formula & symmetry & case & method & remark & result \\
\hline
CuCo$_2$S$_4$ & Fd$\bar{3}$m & - & DFT-r2SCAN & - & energy below which phonons contribute half of the electrical resistivity at 77 K 15 meV \\
CuScHfS$_4$ & Imma & - & r2SCAN+SOC & The undoped crystal's own electrons and holes change the coefficient by 10 μV/K or more up to 10¹⁸ per cm³ at 300 K, up to 10¹⁹ at 600 K and up to 10²⁰ at 900 K, and the second set's often at heavier doping and lower temperature too. Those values, of which some even have their sign reversed, hang on the gap, and on giving electrons and holes the same relaxation time. r2SCAN usually makes a gap too narrow. HSE06 gives these bands a gap of 0.89 eV & intrinsic c-axis thermopower at room temperature -143 uV/K; intrinsic c-axis thermopower at 600 K -39 uV/K; intrinsic c-axis thermopower at 900 K -6 uV/K \\
Ca2MnRhO6 & P21/m & at 600 K & r2SCAN+U & - & upper cut-off frequency enclosing 50% of the integrated spectral thermal conductivity κ(ω) for 100 nm grains 96 cm⁻¹; upper cut-off frequency enclosing 90% of the integrated spectral thermal conductivity κ(ω) for 100 nm grains 256 cm⁻¹ \\
V$_4$Mo$_2$O$_{13}$ & P1 & - & r2SCAN+U & - & E$_f$ -2.18 eV atom⁻¹ \\
AlRuO$_4$ & P2$_1$/c & at a temperature of 600 K & DFT-r2SCAN & - & median heat-carrier MFP 25 nm; thermal-conductivity-weighted median phonon group velocity 4.4 km/s; median τ$_{ph}$ (heat carriers) 5.2 ps \\
Sr$_2$CdUO$_6$ & P2$_1$/c & free carriers (electrons) & HSE06+SOC & The electrons are so heavy that they may hop rather than move in bands, which the calculation assumes & S (600 K, doping 1e+18 cm⁻³) -812 uV/K; S (600 K, doping 1e+19 cm⁻³) -613 uV/K; S (600 K, doping 1e+20 cm⁻³) -414 uV/K; S (600 K, doping 1e+21 cm⁻³) -210 uV/K \\
TlRaIO$_6$ & P312 & - & DFT-r2SCAN & - & Tl-projected mean phonon frequency 112 cm⁻¹; Ra-projected mean phonon frequency 69 cm⁻¹; I-projected mean phonon frequency 259 cm⁻¹; O-projected mean phonon frequency 417 cm⁻¹ \\
InV$_3$O$_9$ & C2/c & - & DFT-HSE06 & - & electronic part of the relative permittivity (ε$_{el}$) 3.35; refractive index n 1.83; birefringence δ 0.034; reflectivity below the band gap 0.086; electronic dipole polarizability 22.8 Å³ per formula unit \\